Relaxed structures from a DFT study of the reaction O-H* + POCl3 → O-POCl2* + HCl (first ligand exchange) on α-cristobalite SiO2(101) with 4.9 single silanols per nm²

They can include metastable forms, forms that only their symmetry keeps from distorting, and reference structures, such as a clean host or a free molecule. Many lattices were held, and may come from another functional. Learned potentials proposed many of the starting structures, and made any amorphous part.

A slab (2 Cl, 15 H, 65 O, 1 P and 32 Si atoms), relaxed in r2SCAN+rVV10 with the first 40 atoms held:
115
Lattice="12.8567 0 0 -2.0524 12.6918 0 0 0 25" pbc="T T F"
H 7.08 2.814 6
H 3.353 5.987 6
H -0.375 9.16 6
H 8.755 12.333 6
H 1.73 0.184 6.474
H 10.859 3.357 6.474
H 7.132 6.53 6.474
H 3.405 9.703 6.474
O 5.86 1.102 7.332
O 2.133 4.275 7.332
O 11.262 7.448 7.332
O 7.535 10.621 7.332
Si 6.589 2.542 7.355
Si 2.862 5.715 7.355
Si -0.866 8.888 7.355
Si 8.264 12.061 7.355
Si 2.254 0.295 7.843
O 9.267 0.518 7.774
Si 11.383 3.467 7.843
O 5.539 3.691 7.774
Si 7.656 6.64 7.843
O 1.812 6.864 7.774
Si 3.929 9.813 7.843
O 10.941 10.037 7.774
O 0 2.816 7.898
O 9.129 5.989 7.898
O 5.402 9.162 7.898
O 1.675 12.335 7.898
Si 5.232 0.017 8.345
O 2.383 1.84 8.29
Si 1.505 3.19 8.345
O 11.512 5.013 8.29
Si 10.634 6.363 8.345
O 7.785 8.186 8.29
Si 6.907 9.536 8.345
O 4.058 11.358 8.29
O 7.806 2.577 8.414
O 4.078 5.75 8.414
O 0.351 8.923 8.414
O 9.481 12.096 8.414
Si 9.111 1.724 8.841
Si 10.778 11.238 8.848
O 10.409 2.679 8.864
Si 5.377 4.892 8.856
O 6.68 5.847 8.865
Si 1.646 8.064 8.85
O 2.954 9.017 8.869
O -0.771 12.189 8.866
O 5.287 0.621 9.846
O 1.556 3.842 9.817
O 10.653 7.013 9.821
O 6.904 10.14 9.848
O 8.953 1.132 10.335
O 1.405 7.482 10.336
O 10.546 10.671 10.339
O 5.183 4.309 10.352
O 0.164 2.115 11.198
O 9.198 5.362 11.236
Si 4.631 0.344 11.291
Si 0.908 3.553 11.259
Si 10.007 6.764 11.277
O 5.502 8.483 11.347
Si 6.315 9.878 11.328
O 1.817 11.613 11.259
O 3.606 1.539 11.636
O -0.143 4.721 11.615
O 9.01 7.973 11.651
O 5.306 11.098 11.712
Si 9.489 1.394 11.838
Si -1.749 10.847 11.847
Si 5.69 4.485 11.884
Si 1.934 7.624 11.858
O 3.406 6.98 11.977
O -0.287 10.176 11.952
O 10.941 0.746 12.096
O 7.168 3.861 12.071
O 9.601 2.957 12.192
O -1.582 12.406 12.247
Si 12.496 1.094 12.348
O 5.796 6.041 12.301
O 2.077 9.177 12.296
Si 1.23 10.553 12.344
O 5.791 0.359 12.44
O 2.077 3.569 12.378
Si 8.698 4.293 12.35
O 11.189 6.737 12.378
Si 4.912 7.389 12.403
O 7.493 9.924 12.427
Si 5.14 12.32 12.735
O 8.419 0.649 12.799
Si 3.38 2.69 12.758
O 4.665 3.665 12.837
Si -0.371 5.853 12.755
O 0.917 6.832 12.833
Si 8.833 9.094 12.816
O 10.092 10.104 12.85
O -0.147 1.797 13.804
O 8.834 4.918 13.839
O 1.348 11.24 13.812
O 5.042 7.937 13.916
H 0.756 1.761 14.154
O 3.016 1.979 14.18
O -0.721 5.14 14.173
H 9.726 5.078 14.174
H 3.36 1.088 14.323
H -0.428 4.228 14.292
H 4.376 8.54 14.288
O 8.723 8.453 14.292
O 5.112 11.729 14.284
H 8.044 7.788 14.445
H 1.881 10.722 14.442
O 3.453 9.97 15.121
P 4.37 11.071 15.454
Cl 3.424 12.571 16.378
Cl 5.818 10.523 16.689

A slab (2 Cl, 15 H, 65 O, 1 P and 32 Si atoms), relaxed in r2SCAN+rVV10 with the first 40 atoms held:
115
Lattice="12.8567 0 0 -2.0524 12.6918 0 0 0 25" pbc="T T F"
H 7.08 2.814 6
H 3.353 5.987 6
H -0.375 9.16 6
H 8.755 12.333 6
H 1.73 0.184 6.474
H 10.859 3.357 6.474
H 7.132 6.53 6.474
H 3.405 9.703 6.474
O 5.86 1.102 7.332
O 2.133 4.275 7.332
O 11.262 7.448 7.332
O 7.535 10.621 7.332
Si 6.589 2.542 7.355
Si 2.862 5.715 7.355
Si -0.866 8.888 7.355
Si 8.264 12.061 7.355
Si 2.254 0.295 7.843
O 9.267 0.518 7.774
Si 11.383 3.467 7.843
O 5.539 3.691 7.774
Si 7.656 6.64 7.843
O 1.812 6.864 7.774
Si 3.929 9.813 7.843
O 10.941 10.037 7.774
O 0 2.816 7.898
O 9.129 5.989 7.898
O 5.402 9.162 7.898
O 1.675 12.335 7.898
Si 5.232 0.017 8.345
O 2.383 1.84 8.29
Si 1.505 3.19 8.345
O 11.512 5.013 8.29
Si 10.634 6.363 8.345
O 7.785 8.186 8.29
Si 6.907 9.536 8.345
O 4.058 11.358 8.29
O 7.806 2.577 8.414
O 4.078 5.75 8.414
O 0.351 8.923 8.414
O 9.481 12.096 8.414
Si 10.776 11.239 8.849
Si 9.108 1.72 8.855
O 10.409 2.677 8.864
Si 5.378 4.891 8.857
O 6.681 5.847 8.865
Si 1.651 8.065 8.851
O 2.953 9.022 8.869
O -0.771 12.185 8.869
O 5.239 0.651 9.835
O 1.526 3.841 9.815
O 10.671 7.009 9.82
O 6.934 10.17 9.825
O 10.534 10.663 10.339
O 8.94 1.148 10.355
O 5.184 4.325 10.36
O 1.452 7.494 10.352
O 0.137 2.12 11.232
O 9.222 5.314 11.205
O 5.484 8.486 11.226
O 1.758 11.663 11.228
Si 4.611 0.395 11.3
Si 0.879 3.562 11.261
Si 9.997 6.735 11.255
Si 6.266 9.907 11.266
O -0.17 4.743 11.605
O 8.966 7.93 11.593
O 5.247 11.107 11.607
O 3.585 1.575 11.697
Si 9.418 1.353 11.893
Si 5.67 4.517 11.897
Si 1.928 7.662 11.89
Si 11.027 10.838 11.867
O -0.352 10.188 12.019
O 10.897 0.753 12.14
O 7.151 3.917 12.114
O 3.408 7.079 12.12
O 9.529 2.918 12.281
O 5.781 6.081 12.294
O 2.025 9.232 12.301
Si 1.176 10.589 12.27
O -1.662 12.389 12.282
O 5.775 0.366 12.415
Si 12.45 1.105 12.385
O 2.057 3.62 12.359
Si 8.695 4.296 12.361
O 11.155 6.752 12.385
Si 4.953 7.463 12.374
O 7.427 9.916 12.392
Si -0.394 5.871 12.747
O 8.363 0.564 12.822
Si 3.346 2.745 12.806
O 0.885 6.863 12.831
Si 8.737 9.041 12.751
O 10.011 10.04 12.837
Si 5.066 12.223 12.778
O 4.642 3.717 12.852
O 1.356 11.349 13.722
O -0.156 1.799 13.835
O 8.912 5.024 13.807
O 5.139 8.183 13.827
H 0.765 1.812 14.149
O 2.893 2.153 14.235
H 9.804 4.951 14.176
O -0.751 5.163 14.168
H 6.035 8.165 14.192
O 8.405 8.305 14.163
H 4.879 10.548 14.245
O 4.894 11.512 14.218
H -0.369 4.295 14.345
H 8.702 7.391 14.265
H 3.37 1.487 14.773
P 1.234 11.464 15.256
Cl -0.678 11.014 15.64
O 3.695 0.072 15.783
Cl 2.264 9.927 15.99

A slab (2 Cl, 15 H, 65 O, 1 P and 32 Si atoms), relaxed in r2SCAN+rVV10 with the first 40 atoms held:
115
Lattice="12.8567 0 0 -2.0524 12.6918 0 0 0 25" pbc="T T F"
H 7.08 2.814 6
H 3.353 5.987 6
H -0.375 9.16 6
H 8.755 12.333 6
H 1.73 0.184 6.474
H 10.859 3.357 6.474
H 7.132 6.53 6.474
H 3.405 9.703 6.474
O 5.86 1.102 7.332
O 2.133 4.275 7.332
O 11.262 7.448 7.332
O 7.535 10.621 7.332
Si 6.589 2.542 7.355
Si 2.862 5.715 7.355
Si -0.866 8.888 7.355
Si 8.264 12.061 7.355
Si 2.254 0.294 7.843
O 9.266 0.518 7.774
Si 11.383 3.467 7.843
O 5.539 3.691 7.774
Si 7.656 6.64 7.843
O 1.812 6.864 7.774
Si 3.929 9.813 7.843
O 10.942 10.037 7.774
O 0 2.816 7.898
O 9.129 5.989 7.898
O 5.402 9.162 7.898
O 1.675 12.335 7.898
Si 5.232 0.017 8.345
O 2.383 1.84 8.29
Si 1.505 3.19 8.345
O 11.512 5.013 8.29
Si 10.634 6.363 8.345
O 7.785 8.186 8.29
Si 6.907 9.536 8.345
O 4.058 11.358 8.29
O 7.806 2.577 8.414
O 4.078 5.75 8.414
O 0.351 8.923 8.414
O 9.48 12.096 8.414
Si 9.111 1.722 8.847
Si 10.774 11.236 8.848
O 10.41 2.678 8.867
Si 5.379 4.892 8.854
O 6.679 5.851 8.865
Si 1.651 8.064 8.858
O 2.954 9.023 8.867
O -0.772 12.186 8.87
O 5.227 0.631 9.838
O 1.554 3.841 9.82
O 10.68 7.02 9.815
O 6.903 10.18 9.831
O 8.952 1.141 10.349
O 5.213 4.296 10.347
O 10.506 10.654 10.327
O 1.469 7.485 10.355
O 0.201 2.119 11.237
O 9.227 5.347 11.203
Si 4.624 0.424 11.317
Si 0.92 3.57 11.274
Si 10.02 6.758 11.256
O 5.508 8.528 11.312
Si 6.308 9.929 11.307
O 1.848 11.683 11.435
O -0.142 4.738 11.616
O 9 7.955 11.609
O 3.613 1.625 11.674
O 5.302 11.14 11.713
Si 9.516 1.387 11.849
Si 11.101 10.808 11.825
Si 5.723 4.519 11.872
Si 1.965 7.67 11.89
O -0.292 10.139 11.86
O 10.971 0.749 12.084
O 7.197 3.897 12.108
O 3.441 7.049 12.095
O 9.616 2.951 12.213
O 5.845 6.087 12.22
O -1.583 12.365 12.223
Si 8.738 4.302 12.345
O 2.072 9.225 12.304
O 5.871 0.526 12.359
Si 12.53 1.068 12.359
O 2.081 3.63 12.399
O 11.182 6.754 12.38
Si 4.976 7.439 12.4
O 7.504 9.971 12.39
Si 1.17 10.565 12.408
Si -0.361 5.883 12.746
Si 5.136 12.377 12.713
O 8.477 0.625 12.837
Si 3.397 2.778 12.802
O 4.689 3.751 12.849
O 0.924 6.856 12.831
Si 8.801 9.078 12.761
O 10.097 10.042 12.839
O -0.11 1.72 13.835
O 8.964 4.971 13.814
O 5.128 8.032 13.899
O 0.996 11.085 13.916
H 9.878 4.945 14.138
H 0.788 1.664 14.194
O 3.051 2.134 14.247
O -0.743 5.187 14.17
H 6.026 8.157 14.231
O 8.438 8.371 14.18
O 4.887 11.769 14.249
H 8.801 7.494 14.348
H -0.289 4.369 14.403
H 1.629 11.666 14.371
H 3.683 1.521 14.659
O 4.785 0.082 15.22
P 4.108 12.316 15.472
Cl 7.29 1.074 16.236
Cl 4.2 10.821 16.768

A slab (2 Cl, 15 H, 65 O, 1 P and 32 Si atoms), relaxed in r2SCAN+rVV10 with the first 40 atoms held:
115
Lattice="12.8567 0 0 -2.0524 12.6918 0 0 0 25" pbc="T T F"
H 7.08 2.814 6
H 3.353 5.987 6
H -0.375 9.16 6
H 8.755 12.333 6
H 1.73 0.184 6.474
H 10.859 3.357 6.474
H 7.132 6.53 6.474
H 3.405 9.703 6.474
O 5.86 1.102 7.332
O 2.133 4.275 7.332
O 11.262 7.448 7.332
O 7.535 10.621 7.332
Si 6.589 2.542 7.355
Si 2.862 5.715 7.355
Si -0.866 8.888 7.355
Si 8.264 12.061 7.355
Si 2.254 0.294 7.843
O 9.266 0.518 7.774
Si 11.383 3.467 7.843
O 5.539 3.691 7.774
Si 7.656 6.64 7.843
O 1.812 6.864 7.774
Si 3.929 9.813 7.843
O 10.942 10.037 7.774
O 0 2.816 7.898
O 9.129 5.989 7.898
O 5.402 9.162 7.898
O 1.675 12.335 7.898
Si 5.232 0.017 8.345
O 2.383 1.84 8.29
Si 1.505 3.19 8.345
O 11.512 5.013 8.29
Si 10.634 6.363 8.345
O 7.785 8.186 8.29
Si 6.907 9.536 8.345
O 4.058 11.358 8.29
O 7.806 2.577 8.414
O 4.078 5.75 8.414
O 0.351 8.923 8.414
O 9.48 12.096 8.414
Si 9.111 1.722 8.844
Si 10.775 11.236 8.848
O 10.41 2.679 8.867
Si 5.379 4.891 8.855
O 6.679 5.85 8.864
Si 1.651 8.064 8.858
O 2.953 9.023 8.866
O -0.772 12.186 8.869
O 5.222 0.631 9.837
O 1.558 3.848 9.816
O 10.68 7.015 9.817
O 6.892 10.184 9.832
O 8.955 1.136 10.344
O 5.217 4.293 10.349
O 10.508 10.655 10.327
O 1.472 7.48 10.353
O 0.231 2.106 11.227
O 9.238 5.337 11.214
Si 4.637 0.419 11.322
Si 0.932 3.565 11.271
Si 10.028 6.749 11.262
O 5.531 8.51 11.313
Si 6.315 9.919 11.314
O 1.879 11.671 11.454
O -0.141 4.721 11.621
O 9.008 7.943 11.619
O 3.617 1.609 11.689
Si 9.536 1.375 11.838
O -0.275 10.134 11.84
Si -1.74 10.801 11.82
O 5.298 11.11 11.757
Si 5.732 4.505 11.874
Si 1.975 7.656 11.888
O 10.994 0.743 12.058
O 7.206 3.88 12.106
O 3.453 7.037 12.083
O 9.629 2.937 12.211
O 5.856 6.072 12.231
O -1.565 12.355 12.227
O 5.9 0.54 12.343
Si 12.55 1.06 12.349
Si 8.747 4.284 12.349
O 2.082 9.208 12.308
O 2.097 3.635 12.39
O 11.195 6.745 12.382
Si 4.986 7.425 12.399
O 7.524 9.97 12.383
Si 1.182 10.55 12.41
Si -0.352 5.869 12.748
Si 5.15 12.378 12.721
O 8.511 0.599 12.827
Si 3.401 2.772 12.807
O 0.938 6.837 12.828
Si 8.816 9.074 12.763
O 10.119 10.03 12.838
O 4.702 3.734 12.853
O -0.1 1.721 13.822
O 8.967 4.939 13.825
O 5.129 8.022 13.897
O 0.987 11.06 13.918
H 9.882 4.922 14.146
H 0.798 1.672 14.184
O -0.734 5.177 14.174
H 6.025 8.15 14.234
O 8.447 8.381 14.187
O 3.035 2.141 14.252
O 4.874 11.854 14.287
H -0.289 4.352 14.4
H 8.823 7.513 14.372
H 1.624 11.62 14.392
H 3.644 1.5 14.661
O 4.723 0.09 15.224
P 4.112 12.573 15.432
Cl 7.104 1.613 15.736
Cl 4.508 11.454 17.017
